Computed values

Calculations on Y2ScP3 [P-3m1] with DFT (r2SCAN) yield a net magnetic moment of 0.0 μB/atom.

With HSE06+D3, we obtain for pyrargyrite (Ag3SbS3) a net magnetic moment of 0.0 μB/atom.

Calculations on Cs3Co2Fe3O10 [I-42d] with r2SCAN+U yield a net magnetic moment of 0.0 μB/atom.

Calculations on KBF4 [P3121] with DFT (r2SCAN) yield a net magnetic moment of 0.0 μB/atom.

With r2SCAN+rVV10, we obtain for CsIOCl2 [Pba2] a net magnetic moment of 0.0 μB/atom.

With DFT (PBE), we obtain for Al(HF2)3 [P6322] a net magnetic moment of 0.0 μB/atom.

Calculations on MgPtAu2O4 [P2/m] with DFT (r2SCAN) yield a net magnetic moment of 0.0 μB/atom.

Calculations on MnRu [Pm-3m] with DFT (r2SCAN) yield a net magnetic moment of 1.6 μB/atom.

Calculations on Mn3CrS3Cl3 [C2/m] with DFT (PBE) yield a net magnetic moment of 0.0 μB/atom.

With DFT (PBE), we obtain for RbMnN2 [Fd-3m] a net magnetic moment of 0.0 μB/atom.

Calculations on K2PdBr3F3 [P3m1] with r2SCAN+rVV10 yield a net magnetic moment of 0.0 μB/atom.

With DFT (r2SCAN), we obtain for Hg3SnF6 [R-3] a net magnetic moment of 0.0 μB/atom.

With r2SCAN+rVV10, we obtain for Li2MnGeO4 [Pmn21] a net magnetic moment of 0.0 μB/atom.

With hybrid DFT (HSE06), we obtain for CuIn2AsTe2 [I-4m2] a net magnetic moment of 0.0 μB/atom.

Calculations on Sr2Sb2O2Se3 [C2/m] with DFT (r2SCAN) yield a net magnetic moment of 0.0 μB/atom.

Calculations on IrAu4Zn5 [P4mm] with DFT (r2SCAN) yield a net magnetic moment of 0.0 μB/atom.

With DFT (r2SCAN), we obtain for MgRu2Sb [P63/mmc] a net magnetic moment of 0.0 μB/atom.

With DFT (r2SCAN), we obtain for Cr6PtSi [Pm-3] a net magnetic moment of 0.0 μB/atom.

Calculations on PrScO3 [Cmcm] with DFT (r2SCAN) (remark: 4f moments left out) yield a net magnetic moment of 0.0 μB/atom.

Calculations on YZr3Co8In4 [Pm-3m] with DFT (r2SCAN) yield a net magnetic moment of 0.0 μB/atom.

Calculations on HgBF4 [Pmm2] with DFT (r2SCAN) yield a net magnetic moment of 0.0 μB/atom.

Calculations on Cs2CuIr(CN)6 [Fm-3m] with r2SCAN+rVV10 yield a net magnetic moment of 0.0 μB/atom.

With r2SCAN+rVV10, we obtain for SnBr2 [P4322] a net magnetic moment of 0.0 μB/atom.

With DFT (r2SCAN), we obtain for BaAs2 [Pc] a net magnetic moment of 0.0 μB/atom.